r²SCAN gives orthorhombic SrZn2O3 (Cmc21) a net magnetic moment μ of 0.00 μB per atom.
r²SCAN predicts that hexagonal Sc10Ga3Sb3 (P-62m) has a ΔHf of -0.81 eV atom⁻¹.
r²SCAN gives the (100) facet of cubic Lu3Au3Bi4 (I-43d) a γ_surf of 0.82 J m⁻².
r²SCAN gives B-Ta2O5 a net magnetic moment μ of 0.00 μB per atom.